DFT (r2SCAN) gives BaPtO3 (Pbca) a mean atomic volume of 15.5 Å³ per atom.

HSE06 with spin-orbit coupling where it matters, at 300 K predicts that Mg3ZnO4 (Pm-3m) has a HSE06 electron DOS mass of 0.30 m₀.

DFT (r2SCAN) gives the (0001) surface of NiZr7Te14 (P3) a F adsorption energy (r2SCAN) of 0.13 eV.

DFT (r2SCAN) gives the (100) surface of Rb2CaSnO4 (I-4) (remark: on (100), next to Ca, O and Rb) an activation barrier E_a for dissociative adsorption of H2(g) calculated with the r2SCAN functional of 0.27 eV, a dissociation barrier of adsorbed H2 (r2SCAN) of 0.38 eV, a transition-state energy E_TS for dissociative adsorption of H2 (r²SCAN) of 0.27 eV and an energy of dissociatively adsorbed H2 with adjacent fragments, using the r²SCAN functional of -0.25 eV.